Calculated properties

Crystal & Symmetry & System & Method & Remark & Result \\
\hline
gas-phase reaction TiEt4 + NH3 → TiEt3(NH2) + C2H6 & - & - & ωB97M(2)//PBE0-D3(BJ) & not checked against measurements; the barrier from the reactants' complex may be much higher & single-step enthalpy of the transition state relative to separated reactants at 298 K 42.4 kJ mol⁻¹ \\
HfO$_2$ & Pca2$_1$ & F$_\text{O}$, charge 0, spin 1/2, on the O site with 3 Hf at a mean 2.10 Å, about C1 symmetry, nucleus: Hf with 7 O at 2.06 to 2.22 Å, 3.38 Å from the atom with the most spin & DD-PBE0 on HSE06 geometries & hardly checked against measurements for such a metal; this charge is never the stable one; the electron may be partly the host's own; the orbital term is left out, and may be large; the isotropic part lacks core polarization & Hf-177 isotropic HFCC 30.9 MHz; b(¹⁷⁷Hf) in A∥ = a + 2b -0.99 MHz \\
gas-phase dissociative ionization e⁻ + TeHEt → TeEt + H⁺ + 2 e⁻ & - & - & PBE0-D3(BJ)//ωB97X-D3(BJ) & not checked against measurements & thermochemical onset at 0 K 16.28 eV \\
interstitial H at the coincidence interface of Al-terminated θ-CuAl2(001) with TiN(001) & - & one solute atom per 0.72 nm², matched at 1:4 surface cells, rotated by 0°, TiN strained by 0.3% and 0.3% & RPBE & the same calculation in r2SCAN missed its lab check; an idealized interface, with no sites tried inside the TiN & Rice-Wang change in work of separation per solute atom, solute on the TiN fracture surface (negative if embrittling) 0.34 eV \\
gallium-doped 4H-SiC (P6_3mc) containing 3.0×10²¹ cm⁻³ of substitutional Ga_Si (6.25% of that sublattice) & - & uncharged dopants in a regular array, each on a hexagonal site next to 4 carbon atoms, r2SCAN lattice as before doping, 3m symmetry at the dopant, SOC ignored & r2SCAN meta-GGA & not checked against measurements; another form is close in energy, and other methods may prefer it; its carriers are neither clearly free nor bound & change in CBM energy due to doping, with the host atom cores as reference 0.208 eV; fraction of spectral weight preserved at the conduction band edge 96 %; Ga-projected weight of the conduction-band edge 2.6 % \\
Ge–Si bond cleavage in Ge(SiH$_3$)$_2$F-SiH$_3$ (a cluster model of SiGe) by OH⁻ in aqueous solution & - & 3 extra explicit H2O, [etchant] = 1 M, associative pathway & r2SCAN-D4/SMD//B3LYP-D4 & this method missed its lab check; ωB97M-V's barriers for Ge and SiGe are far above those from measured etch rates & Gibbs free energy barrier at 25 °C (largest rise from the reactants or any preceding minimum) 120.6 kJ mol⁻¹; log10 of the pseudo-first-order Eyring rate constant per bond in s⁻¹ at 25 °C and 1 mol/L etchant -8.3 \\
pair of neutral V and Te atoms in vacuum & - & most stable electronic state found, E = 0 for the dissociated atoms & scalar-relativistic CCSD(T) & not checked against measurements & interatomic potential energy U(r) at r = 1.5 Å 20.75 eV; interatomic potential energy U(r) at r = 1.6 Å 12.76 eV; interatomic potential energy U(r) at r = 1.8 Å 3.368 eV; interatomic potential energy U(r) at r = 2 Å -0.912 eV; interatomic potential energy U(r) at r = 2.2 Å -2.579 eV \\
a-Si$_3$N$_4$ with 4.3 NH$_2$/nm² and 4.3 NH/nm² & - & reaction N-[C4H8O]* + RuCp2 → N-Ru(C5H5)* + [C4H8O]C5H5* (RuCp2 = bis(cyclopentadienyl)ruthenium) at a full inhibitor layer of butanal (bound by butanal → C4H8O*; 0.9 per nm²), 10 Pa gas pressure, 1.16 nm² cell & transition-state theory on r2SCAN+rVV10 & not checked against measurements; a higher saddle may lie on the way; from a constrained structure, not a true saddle; its edge-sharing tetrahedra may be unusually reactive; one patch of a glass that a learned potential made; the product can fall back, so it assumes a further step that takes 1 s; the slab has a lower form; with estimated vibrations & log10 of the net turnover frequency in s⁻¹ at 150 °C, neglecting competing reactions -37.6; log10 of the net turnover frequency in s⁻¹ at 250 °C, neglecting competing reactions -30.6; log10 of the net turnover frequency in s⁻¹ at 350 °C, neglecting competing reactions -27.4 \\
SiO$_2$(101) (α-cristobalite, 4.9 single silanols/nm²) & - & band of the O-H stretch of OH bonded to Si (one mode per cell) at the reacting site after the step O-H* + SiMe3Cl → O-SiMe2Cl* + CH4, 1.6 nm² per periodic cell & DFT (PBEsol) & the product may have lower forms & ⟨d⟩ of the stretching bonds 0.976 Å \\
Rh & Fm-3m & Au on Rh's site at the 1/2⟨110⟩ 60° dislocation, Burgers vector 1/2⟨110⟩, line along ⟨110⟩, glide plane (111), one defect per 8.0 Å of line & DFT (PBEsol) & - & shortest bond length of Au at the dislocation core 2.64 Å; Löwdin atomic charge of Au at the dislocation core 0.46 e; lowest-energy site to core center distance 3.0 Å; percentage excess in Voronoi volume at its preferred site in the pristine core 7.3 % \\
unsupported w-GaN(0001) film (P6_3mc, 3 cation layers) & - & bare, faces named by its polarization as cut & r2SCAN+rVV10 & this method missed its lab check; the film left that phase as it relaxed, and what it became depends on the search & Δd_1,2/d$_{bulk}$ (cation layers counted from the positive-polarization face) -5.4 %; Δd_2,3/d$_{bulk}$ (cation layers counted from the positive-polarization face) -5.4 % \\
bare ruthenium(0001) & - & bis(ethylcyclopentadienyl)ruthenium adsorbed on a full inhibitor layer of ethanol (bound by EtOH → C2H5O* + ½ H2; 5.7 per nm²), in-plane cell area 1.57 nm² & transition-state theory on r2SCAN+rVV10 & not checked against measurements; with estimated vibrations & Arrhenius parameter E$_a$ of molecular desorption at 250 °C 0.54 eV; log10(A$_{des}$ / s⁻¹) for molecular desorption at 250 °C 18.2; log10 k$_{des}$ (k$_{des}$ in s⁻¹) for desorption of the intact molecule at 150 °C 11.8; log10 k$_{des}$ (k$_{des}$ in s⁻¹) for desorption of the intact molecule at 250 °C 13.0 \\
Br-transfer step from adsorbed SiBr$_4$ to the Mo(111) surface, SiBr$_4$* → SiBr$_3$* + Br* & - & - & r2SCAN+rVV10//rev-vdW-DF2 & the same calculation in rev-vdW-DF2 missed its lab check; it probably has a faster way to split; no saddle, as the path falls straight to the products; a reactant or product has no intact minimum; further bonds break past the saddle & E$_{max}$ of the proposed path vs. gas-phase reactant -4.41 eV \\
clean IrO$_2$(110) & - & etch step Cl2(g) → 2 Cl (each on 1 Ir) (Cl2 breaking its Cl-Cl bond), 1.20 nm² slab cell & RPBE//r2SCAN+rVV10 & not checked against measurements; the saddle may be that of another motion & E$_a$ from the adsorbed state 0.08 eV; transition-state energy relative to the separated reactants -0.65 eV \\
polar orthorhombic (Pca21) Hf0.5Zr0.5O2 with Fe on 18.8% of the cation sites and compensating vacancies on 4.69% of the O sites & - & stress-free, one quasi-random Hf13Zr13Fe6O61 cell & r2SCAN+rVV10 & not checked against measurements; an electronic state is unsure & bulk modulus (Voigt–Reuss–Hill average) 194 GPa; arithmetic mean of the Voigt and Reuss shear moduli 88 GPa \\
the (102)[010] symmetric tilt grain boundary in rutile TiO2 & - & - & HSE06 hybrid DFT & not checked against measurements; may depend on the cell's size & work of separation, W$_{sep}$ 1.59 J/m2 \\